First-principles data

## TlNbO4 [P2/c]
r²SCAN results
G: 49 GPa
modulus of elasticity in tension: 132 GPa

## CuCdZnTe3 [Cm]
r2SCAN+rVV10 results
G: 13 GPa
modulus of elasticity in tension: 37 GPa

## Sn2Ca3As2Se2 [P-3m1]
r²SCAN results
G: 35 GPa
modulus of elasticity in tension: 85 GPa

## Cu3La2Ba10O6N6 [Immm]
r²SCAN results
G: 32 GPa
modulus of elasticity in tension: 83 GPa

## In3Ir [Cmcm]
r²SCAN results
G: 32 GPa
modulus of elasticity in tension: 87 GPa

## Al2GeSiS6 [Cc]
r2SCAN+rVV10 results
G: 14 GPa
modulus of elasticity in tension: 36 GPa

## Co8OsO4(SO4)7 [P1]
r2SCAN+U results
G: 44 GPa
modulus of elasticity in tension: 113 GPa

## GaSc7N7 [P4/mmm]
r²SCAN results
G: 134 GPa
modulus of elasticity in tension: 319 GPa

## SnMg2Se4 [Cmmm]
r2SCAN+rVV10 results
G: 34 GPa
modulus of elasticity in tension: 83 GPa

## AlAg5Te4 [P1]
r2SCAN+rVV10 results
G: 10 GPa
modulus of elasticity in tension: 29 GPa

## CdO2 [Pnnm]
r2SCAN+rVV10 results
G: 35 GPa
modulus of elasticity in tension: 96 GPa

## Sc3CO2 [C2/m]
r²SCAN results
G: 132 GPa
modulus of elasticity in tension: 317 GPa

## LiMg2InS4 [P4/mmm]
r²SCAN results
G: 50 GPa
modulus of elasticity in tension: 124 GPa

## Ce2ZrO6 [P21/m]
r²SCAN results
G: 71 GPa
modulus of elasticity in tension: 187 GPa

## Ir17Ru10 [F-43m]
r²SCAN results
G: 240 GPa
modulus of elasticity in tension: 589 GPa

## Sc8CsTe10 [Pmm2]
r²SCAN results
G: 17 GPa
modulus of elasticity in tension: 43 GPa